DFT results

According to r2SCAN, SnWO5 [Pmc21] (+2% uniaxial deformation along [001], cell otherwise fixed) has a lowest optical phonon at the zone centre (negative if imaginary) of 38.80 cm⁻¹, a mean electronic relative permittivity of 3.520 and a long-wavelength refractive index (mean over directions) of 1.876.
At the PET-OMAD-S+D3(BJ) (machine-learned potential) level, 2H delafossite CuInO2 ((0001) biaxial strain, ε = +2.4%) shows a lowest optical phonon at the zone centre (negative if imaginary) of 25.58 cm⁻¹.
At the PBE level, Mg3Sb2P4 [P-43m] shows a lowest optical phonon at the zone centre (negative if imaginary) of 86.44 cm⁻¹.
At the SevenNet-0 (machine-learned potential) level, ordered Sr0.5Ca0.5FeO2 [I4/mmm] shows a lowest optical phonon at the zone centre (negative if imaginary) of -154.9 cm⁻¹.
At the PET-OMat-S (machine-learned potential) level, HfNi3Si3Ge [Pm] shows a lowest optical phonon at the zone centre (negative if imaginary) of 68.57 cm⁻¹.
At the PBEsol level, rhombohedral LaOF [R-3m] shows a lowest optical phonon at the zone centre (negative if imaginary) of 101.9 cm⁻¹, a mean electronic relative permittivity of 3.666, a long-wavelength refractive index (mean over directions) of 1.915 and a birefringence (extraordinary less ordinary index) of -0.080.
At the PBE level, ordered GaP0.75As0.25 [Amm2] (at 1.5 gigapascals) shows a lowest optical phonon at the zone centre (negative if imaginary) of 66.40 cm⁻¹.
According to PBEsol, VCoSi [F-43m] (+3% biaxial strain parallel to (001), zero out-of-plane strain) has a lowest optical phonon at the zone centre (negative if imaginary) of 266.9 cm⁻¹.
At the PET-OMat-S (machine-learned potential) level, PtCu5 [Pmmm] shows a lowest optical phonon at the zone centre (negative if imaginary) of 67.37 cm⁻¹.
At the PBE level, Sr6N2BiAs [Fm-3m] (with the lattice vectors of Sr6N2BiSb) shows a lowest optical phonon at the zone centre (negative if imaginary) of -30.23 cm⁻¹.
At the MACE-MPA-0 (machine-learned potential) level, Heusler Rh2CuSn [Fm-3m] ((001) biaxial strain, ε = +2.4%) shows a lowest optical phonon at the zone centre (negative if imaginary) of 147.0 cm⁻¹.
At the PBEsol level, ordered PbS0.5Se0.5 [P3m1] shows a lowest optical phonon at the zone centre (negative if imaginary) of 36.20 cm⁻¹.
According to MACE-MPA-0 (machine-learned potential), cubic SrRuO3 [Pm-3m] has a lowest optical phonon at the zone centre (negative if imaginary) of 81.06 cm⁻¹.
According to PBE, BaPtPb [P-6m2] has a lowest optical phonon at the zone centre (negative if imaginary) of 48.30 cm⁻¹.
At the LDA level, In2SeS [R3m] shows a lowest optical phonon at the zone centre (negative if imaginary) of 43.61 cm⁻¹.
At the PET-MAD-S 1.6 (machine-learned potential) level, Ti4CN3 [C2/m] shows a lowest optical phonon at the zone centre (negative if imaginary) of 204.9 cm⁻¹.
At the PBEsol level, 4H-Ge (+1.12% [1-100]/[0001] shear strain) shows a lowest optical phonon at the zone centre (negative if imaginary) of 46.82 cm⁻¹.
According to PBEsol, Si5Ge3 [P-43m] (at 1 GPa) has a lowest optical phonon at the zone centre (negative if imaginary) of 88.01 cm⁻¹.
At the rigid-ion Morse (force field) level, ZrGeSi2O8 [Cmm2] shows a lowest optical phonon at the zone centre (negative if imaginary) of -129.8 cm⁻¹.
According to PBE, RbCaBr2I [Pmma] (with the lattice vectors of CsCaBr2I) has a lowest optical phonon at the zone centre (negative if imaginary) of -28.73 cm⁻¹.
According to PET-OMat-S (machine-learned potential), WMo3Ru12 [Pmm2] has a lowest optical phonon at the zone centre (negative if imaginary) of 84.20 cm⁻¹.
According to PBE, HgBi2 [P6/mmm] has a lowest optical phonon at the zone centre (negative if imaginary) of 11.23 cm⁻¹.
At the SevenNet-0+D3(BJ) (machine-learned potential) level, ordered In0.5Ga0.5Se [R3m] (at 6 gigapascals) shows a lowest optical phonon at the zone centre (negative if imaginary) of 34.00 cm⁻¹.
At the PET-OMat-S+D3(BJ) (machine-learned potential) level, YSc3InN5 [Cm] shows a lowest optical phonon at the zone centre (negative if imaginary) of 126.7 cm⁻¹.
At the SevenNet-0 (machine-learned potential) level, TiMoB3 [Cmcm] shows a lowest optical phonon at the zone centre (negative if imaginary) of 70.32 cm⁻¹.
At the LDA level, rhombohedral GeTe (uniaxially strained by +1.5% along [11-20]) shows a lowest optical phonon at the zone centre (negative if imaginary) of 67.86 cm⁻¹.
According to PET-OMat-S (machine-learned potential), Re3V3Pt2 [P-6m2] has a lowest optical phonon at the zone centre (negative if imaginary) of 77.32 cm⁻¹.
At the PET-OMat-S (machine-learned potential) level, wurtzite InBi shows a lowest optical phonon at the zone centre (negative if imaginary) of 20.97 cm⁻¹.
According to RPBE, rock-salt ZrN ((001) biaxial strain, ε = -1.5%) has a lowest optical phonon at the zone centre (negative if imaginary) of 447.2 cm⁻¹.
According to MACE-MPA-0 (machine-learned potential), CaMgOS [Pmmm] has a lowest optical phonon at the zone centre (negative if imaginary) of -192.7 cm⁻¹.
At the GFN1-xTB (tight binding) level, GeSi2 [P3m1] (-2.4% biaxial strain in the (11-20) plane, other dimensions held) shows a lowest optical phonon at the zone centre (negative if imaginary) of 56.54 cm⁻¹.
At the MACE-MPA-0 (machine-learned potential) level, Ta2VAl9 [Fmmm] shows a lowest optical phonon at the zone centre (negative if imaginary) of 87.03 cm⁻¹.